Calculated properties

| Compound | Space group | System | experiment | Functional | Remark | Energy of formation [eV/atom] |
|---|---|---|---|---|---|---|
| Au3Cu | P63/mmc | - | Au3Cu (phase not stated): formation enthalpy = -16.1 kJ/mol (298 K) | rMS-RPBEl | - | 0.0 |
| N4NbV2Zr | P4/mmm | - | - | PET-OMat-S (machine-learned potential) | - | -1.1 |
| Co3Pd2 | P-3m1 | - | - | BEEF-vdW | doubtful: it includes the strain energy of another functional's geometry | 0.1 |
| AlLu3Ru2 | P4/mmm | - | - | PBEsol | - | -0.4 |
| Al6CuRu5 | Cmmm | - | - | PET-OMat-S (machine-learned potential) | - | -0.6 |
| Fe8Zn | I4/mmm | - | - | PET-OMat-S (machine-learned potential) | - | 0.0 |
| Ge2Si | I4/mmm | started as I4/mmm | - | HSE06 | doubtful: it includes the strain energy of another functional's geometry | 0.5 |
| Cr4Mg | I4/m | - | - | LAK | doubtful: it includes the strain energy of another functional's geometry | 0.8 |